Computed values

Q: What does DFT-r2SCAN give for CuZrSe<sub>2</sub> [P-3m1]?
A: The ΔH<sub>f</sub> is -0.98 eV/atom.

Q: What does r2SCAN+SOC give for Hf<sub>2</sub>TiNbN<sub>4</sub> [P2/m]?
A: The ΔH<sub>f</sub> is -1.71 eV/atom.

Q: What does TM give for CdY<sub>3</sub>N [Pm-3m]?
A: The ΔH<sub>f</sub> is -0.93 eV/atom.

Task: estimate the AM05 result for Ca<sub>3</sub>SiO<sub>5</sub> [P-43m] (remark: doubtful: it includes the strain energy of another functional's geometry).
Answer: ΔH<sub>f</sub> -3.00 eV/atom
When Ca3SiO5 (phase not stated) is measured, the formation enthalpy is -688.4 kcal/mol (298 K).

Q: What does r2SCAN+SOC give for YTiSb [P4/nmm]?
A: The ΔH<sub>f</sub> is -0.88 eV/atom.

Task: estimate the PET-OMat-S (machine-learned potential) result for HfNbPd [P4/nmm].
Answer: ΔH<sub>f</sub> -0.42 eV/atom

Q: What does GAM give for Li<sub>3</sub>TaO<sub>4</sub> [I-42m]?
A: The ΔH<sub>f</sub> is -2.19 eV/atom.

Q: What does PET-MAD-S 1.6 (machine-learned potential) give for FrAu<sub>3</sub>S<sub>2</sub> [P-3m1]?
A: The ΔH<sub>f</sub> is -0.56 eV/atom.

Task: estimate the DFT-r2SCAN result for Ag2HgSnTe4 [No. 121].
Answer: ΔH<sub>f</sub> -0.18 eV/atom

Task: estimate the DFT-PBEsol result for Ta<sub>2</sub>MoWC<sub>2</sub> [P3m1].
Answer: ΔH<sub>f</sub> -0.39 eV/atom

Q: What does vdW-DF3-opt1 give for MgHg<sub>2</sub>ZnTe<sub>2</sub>S<sub>2</sub> [Fmm2] (remark: doubtful: it includes the strain energy of another functional's geometry)?
A: The ΔH<sub>f</sub> is -0.48 eV/atom.

Task: estimate the vdW-DF-cx result for Sc<sub>2</sub>NbSiO<sub>7</sub> [Cm] (remark: doubtful: it includes the strain energy of another functional's geometry).
Answer: ΔH<sub>f</sub> -3.12 eV/atom

Task: estimate the MACE-MPA-0 (machine-learned potential) result for NiPdAu<sub>2</sub>In<sub>8</sub> [I4/mmm].
Answer: ΔH<sub>f</sub> -0.26 eV/atom

Q: What does DFT-r2SCAN give for V3Mo3Al2C4 [P-3m1]?
A: The ΔH<sub>f</sub> is -0.35 eV/atom.

Q: What does DFT (LDA) give for LiPtAl2 [Fm-3m]?
A: The ΔH<sub>f</sub> is -0.87 eV/atom.

Task: estimate the WC result for Al<sub>5</sub>As<sub>3</sub>Sb<sub>2</sub> [Imm2] (remark: doubtful: it includes the strain energy of another functional's geometry).
Answer: ΔH<sub>f</sub> -0.32 eV/atom

Task: estimate the DFT-PBEsol result for PbB<sub>2</sub>ZrSO<sub>5</sub> [P1].
Answer: ΔH<sub>f</sub> -2.24 eV/atom

Task: estimate the DFT-HSE06 result for La<sub>2</sub>NiCuC [P4/mmm].
Answer: ΔH<sub>f</sub> -0.19 eV/atom

Q: What does AM05 give for La3Ga2 [I4/mmm]?
A: The ΔH<sub>f</sub> is -0.42 eV/atom.

Q: What does DFT (LDA) give for Pd2AgSn [P4/mmm]?
A: The ΔH<sub>f</sub> is -0.33 eV/atom.

Q: What does WC give for NbNi<sub>6</sub>Ga [P4/mmm] (remark: doubtful: it includes the strain energy of another functional's geometry)?
A: The ΔH<sub>f</sub> is -0.35 eV/atom.

Task: estimate the r2SCAN+rVV10 result for VPd<sub>2</sub>Ag [P4/mmm].
Answer: ΔH<sub>f</sub> -0.17 eV/atom

Task: estimate the DFT (LDA) result for GaVO<sub>4</sub> [Cmcm].
Answer: ΔH<sub>f</sub> -2.43 eV/atom

Task: estimate the AM05 result for Ga<sub>2</sub>AlBP<sub>4</sub> [R3m].
Answer: ΔH<sub>f</sub> -0.26 eV/atom